Calculated properties

| Compound | Symmetry | Method | Remark | Formation energy per atom [eV per atom] | lab value |
|---|---|---|---|---|---|
| TiNbN₂ | P4/mmm | r2SCAN | doubtful: it includes the strain energy of another functional's geometry | -1.45 | - |
| In3GaAl2P6 | P3m1 | r2SCAN | doubtful: it includes the strain energy of another functional's geometry | -0.49 | - |
| Al₂SiO₅ | Cmcm | LDA | doubtful: it includes the strain energy of another functional's geometry | -3.26 | Al2SiO5 (sillimanite, Pnma): formation enthalpy = -3.3504 eV/atom (298.15 K) |
| ordered In₀.₅Al₀.₅Sb | Cm | PET-MAD-S 1.6 (machine-learned potential) | - | 0.00 | - |
| Ga₂Te₅ | I4/m | rev-vdW-DF2 | - | -0.23 | - |
| RuCoPd₂Si₈ | P2/m | PBE | doubtful: it includes the strain energy of another functional's geometry | -0.29 | - |
| Mg₂Al₅ | C2/m | PET-OMAD-S (machine-learned potential) | - | 0.03 | - |
| Ga2AsSb | P3m1 | PBEsol | - | -0.17 | - |